First-principles data

Q: What does r²SCAN+rVV10 give for wurtzite GaN with Li on 8.33% of the cation sites and P on 8.33% of the cation sites (stress-free, one quasi-random Ga40Li4P4N48 cell) (remark: not checked against measurements; functionals disagree widely)?
A: The thickness-mode electromechanical coupling coefficient kt² is 0.6 %.

Task: estimate the r²SCAN+rVV10 result for AlN (wurtzite), Si content 12.5% of cation sites, compensating cation vacancies 4.17% of cation sites (0 GPa, Al40Si6N48 quasirandom supercell, single configuration) (remark: this method missed its lab check).
Answer: thickness-mode electromechanical coupling coefficient kt² 6.9 %

Task: estimate the DFT (r2SCAN) result for Lu-substituted wurtzite AlN (33.3% cation-site substitution) (0 GPa, Al32Lu16N48 quasirandom supercell, single configuration) (remark: the same calculation in r2SCAN+rVV10 missed its lab check).
Answer: thickness-mode electromechanical coupling coefficient kt² 15.0 %

Q: What does DFT (r2SCAN) give for wz-GaN:Li,Zr with 12.5% Li and 25% Zr as percentages of all cation sites (0 GPa, Ga30Zr12Li6N48 quasirandom supercell, single configuration) (remark: not checked against measurements)?
A: The thickness-mode electromechanical coupling coefficient kt² is 20.8 %.

Task: estimate the DFT-PBEsol result for Sc-substituted wurtzite GaN (8.33% cation-site substitution) (0 GPa, Ga44Sc4N48 quasirandom supercell, single configuration) (remark: not checked against measurements).
Answer: thickness-mode electromechanical coupling coefficient kt² 2.5 %

Q: What does r²SCAN+rVV10 give for Sc-doped wurtzite GaN with Sc on 41.7% of cation sites, confined to alternate (0001) planes (variable-cell relaxation to zero stress, Ga28Sc20N48 supercell) (remark: not checked against measurements)?
A: The thickness-mode electromechanical coupling coefficient kt² is 7.6 %.

Task: estimate the DFT-PBEsol result for wz-GaN:Zn,Hf with 16.7% Zn and 16.7% Hf as percentages of all cation sites ((0001) film, biaxial strain ε = -2%, one quasi-random cation arrangement in a Ga32Zn8Hf8N48 cell) (remark: not checked against measurements).
Answer: thickness-mode electromechanical coupling coefficient kt² 2.3 %

Task: estimate the DFT (LDA) result for La-substituted wurtzite Al0.75Sc0.25N (16.7% cation-site substitution) ((0001) film, biaxial strain ε = -1%, one quasi-random cation arrangement in an Al28Sc12La8N48 cell) (remark: the same calculation in r2SCAN+rVV10 missed its lab check).
Answer: thickness-mode electromechanical coupling coefficient kt² 10.8 %

Task: estimate the DFT (LDA) result for wz-AlN:Ca,Ta with 4.17% Ca and 2.08% Ta as percentages of all cation sites (0 GPa, Al45Ca2TaN48 quasirandom supercell, single configuration) (remark: the same calculation in r2SCAN+rVV10 missed its lab check).
Answer: thickness-mode electromechanical coupling coefficient kt² 9.5 %

Q: What does DFT (r2SCAN) give for wz-AlN:Zn,Ti with 8.33% Zn and 8.33% Ti as percentages of all cation sites ((0001) film, biaxial strain ε = -1%, one quasi-random cation arrangement in an Al40Zn4Ti4N48 cell) (remark: the same calculation in r2SCAN+rVV10 missed its lab check)?
A: The thickness-mode electromechanical coupling coefficient kt² is 5.6 %.

Q: What does r²SCAN+rVV10 give for wurtzite Al0.83Sc0.17N with Ga on 8.33% of the cation sites (stress-free, one quasi-random Al36Sc8Ga4N48 cell) (remark: this method missed its lab check)?
A: The thickness-mode electromechanical coupling coefficient kt² is 11.0 %.

Task: estimate the r²SCAN+rVV10 result for wz-AlN:Sr,Si with 4.17% Sr and 4.17% Si as percentages of all cation sites (0 GPa, Al44Sr2Si2N48 quasirandom supercell, single configuration) (remark: this method missed its lab check).
Answer: thickness-mode electromechanical coupling coefficient kt² 6.4 %

Q: What does r²SCAN+rVV10 give for wurtzite Al0.75Sc0.25N with La on 8.33% of the cation sites ((0001) film at -1% biaxial strain, one quasi-random Al32Sc12La4N48 cell) (remark: this method missed its lab check)?
A: The thickness-mode electromechanical coupling coefficient kt² is 12.1 %.

Task: estimate the r²SCAN+rVV10 result for Sc-doped wurtzite GaN with Sc on 33.3% of cation sites, filling adjacent (0001) planes one after another (variable-cell relaxation to zero stress, Ga32Sc16N48 supercell) (remark: not checked against measurements).
Answer: thickness-mode electromechanical coupling coefficient kt² 3.1 %

Task: estimate the DFT (LDA) result for wz-AlN:Mg,V with 33.3% Mg and 16.7% V as percentages of all cation sites (0 GPa, Al24Mg16V8N48 quasirandom supercell, single configuration) (remark: the same calculation in r2SCAN+rVV10 missed its lab check; the gap is narrow, which makes responses unsure; functionals disagree widely).
Answer: thickness-mode electromechanical coupling coefficient kt² 25.6 %

Q: What does DFT-PBEsol give for wz-AlN:Mg,Si with 25% Mg and 25% Si as percentages of all cation sites (0 GPa, Al24Mg12Si12N48 quasirandom supercell, single configuration) (remark: the same calculation in r2SCAN+rVV10 missed its lab check)?
A: The thickness-mode electromechanical coupling coefficient kt² is 7.8 %.

Q: What does DFT (r2SCAN) give for Al0.75Sc0.25N (wurtzite), Hf content 6.25% of cation sites, compensating cation vacancies 2.08% of cation sites (0 GPa, Al32Sc12Hf3N48 quasirandom supercell, single configuration) (remark: the same calculation in r2SCAN+rVV10 missed its lab check)?
A: The thickness-mode electromechanical coupling coefficient kt² is 19.6 %.

Task: estimate the DFT (LDA) result for wz-AlN:Mg,Ti with 16.7% Mg and 16.7% Ti as percentages of all cation sites ((0001) film, biaxial strain ε = -1%, one quasi-random cation arrangement in an Al32Mg8Ti8N48 cell) (remark: the same calculation in r2SCAN+rVV10 missed its lab check).
Answer: thickness-mode electromechanical coupling coefficient kt² 9.9 %

Q: What does hybrid DFT (HSE06) give for wz-AlN:Zn,Sn with 8.33% Zn and 8.33% Sn as percentages of all cation sites (0 GPa, Al40Zn4Sn4N48 quasirandom supercell, single configuration) (remark: the same calculation in r2SCAN+rVV10 missed its lab check)?
A: The thickness-mode electromechanical coupling coefficient kt² is 7.2 %.

Q: What does hybrid DFT (HSE06) give for wz-AlN:In,Lu with 8.33% In and 8.33% Lu as percentages of all cation sites (0 GPa, Al40In4Lu4N48 quasirandom supercell, single configuration) (remark: the same calculation in r2SCAN+rVV10 missed its lab check)?
A: The thickness-mode electromechanical coupling coefficient kt² is 7.8 %.

Task: estimate the DFT-PBEsol result for wz-AlN:Mg,Ta with 25% Mg and 12.5% Ta as percentages of all cation sites ((0001) film, biaxial strain ε = -2%, one quasi-random cation arrangement in an Al30Mg12Ta6N48 cell) (remark: the same calculation in r2SCAN+rVV10 missed its lab check).
Answer: thickness-mode electromechanical coupling coefficient kt² 8.4 %

Task: estimate the hybrid DFT (HSE06) result for hexagonal wurtzite AlN with 8.33% anion-site As doping (variable-cell relaxation to zero stress, Al48N44As4 supercell) (remark: the same calculation in r2SCAN+rVV10 missed its lab check).
Answer: thickness-mode electromechanical coupling coefficient kt² 5.4 %

Q: What does hybrid DFT (HSE06) give for Ga-substituted wurtzite Al0.83Sc0.17N (33.3% cation-site substitution) (0 GPa, Al24Ga16Sc8N48 quasirandom supercell, single configuration) (remark: the same calculation in r2SCAN+rVV10 missed its lab check)?
A: The thickness-mode electromechanical coupling coefficient kt² is 7.7 %.

Task: estimate the DFT (r2SCAN) result for wz-AlN:Ca,Ti with 16.7% Ca and 16.7% Ti as percentages of all cation sites ((0001) film, biaxial strain ε = -2%, one quasi-random cation arrangement in an Al32Ca8Ti8N48 cell) (remark: the same calculation in r2SCAN+rVV10 missed its lab check).
Answer: thickness-mode electromechanical coupling coefficient kt² 3.4 %

Task: estimate the DFT (LDA) result for Sc-substituted wurtzite AlN (33.3% cation-site substitution) ((0001) film, biaxial strain ε = 0%, one quasi-random cation arrangement in an Al32Sc16N48 cell) (remark: the same calculation in r2SCAN+rVV10 missed its lab check).
Answer: thickness-mode electromechanical coupling coefficient kt² 26.5 %

Q: What does DFT (r2SCAN) give for hexagonal wurtzite Al0.67Sc0.33N with 2.08% anion-site P doping (0 GPa, Al32Sc16PN47 quasirandom supercell, single configuration) (remark: the same calculation in r2SCAN+rVV10 missed its lab check)?
A: The thickness-mode electromechanical coupling coefficient kt² is 17.8 %.

Q: What does DFT (r2SCAN) give for wurtzite-type AlN substituted with magnesium on 6.25% of the cation sites and compensating nitrogen vacancies on 2.08% of the nitrogen sites (0 GPa, Al45Mg3N47 quasirandom supercell, single configuration) (remark: the same calculation in r2SCAN+rVV10 missed its lab check)?
A: The thickness-mode electromechanical coupling coefficient kt² is 8.1 %.

Q: What does hybrid DFT (HSE06) give for wurtzite Al0.75Sc0.25N carrying Ca on the cation sublattice at 2.08% site occupancy and O on the anion sublattice at 2.08% site occupancy (0 GPa, Al35Sc12CaN47O quasirandom supercell, single configuration) (remark: the same calculation in r2SCAN+rVV10 missed its lab check)?
A: The thickness-mode electromechanical coupling coefficient kt² is 17.2 %.

Q: What does DFT (LDA) give for wurtzite Ga0.75Sc0.25N doped with O (6.25% of anion sites), charge-compensated by cation vacancies (2.08% of cation sites) (0 GPa, Ga35Sc12N45O3 quasirandom supercell, single configuration) (remark: not checked against measurements)?
A: The thickness-mode electromechanical coupling coefficient kt² is 8.1 %.

Q: What does hybrid DFT (HSE06) give for wurtzite Al0.75Sc0.25N with Zn on 18.8% of the cation sites and compensating vacancies on 6.25% of the N sites (stress-free, one quasi-random Al27Sc12Zn9N45 cell) (remark: the same calculation in r2SCAN+rVV10 missed its lab check)?
A: The thickness-mode electromechanical coupling coefficient kt² is 17.2 %.

Q: What does DFT-PBEsol give for wurtzite AlN with Ga on 8.33% of the cation sites (stress-free, one quasi-random Al44Ga4N48 cell) (remark: the same calculation in r2SCAN+rVV10 missed its lab check)?
A: The thickness-mode electromechanical coupling coefficient kt² is 6.6 %.

Task: estimate the DFT (LDA) result for wurtzite Al0.75Sc0.25N with P on 2.08% of the anion sites (stress-free, one quasi-random Al36Sc12PN47 cell) (remark: the same calculation in r2SCAN+rVV10 missed its lab check).
Answer: thickness-mode electromechanical coupling coefficient kt² 18.1 %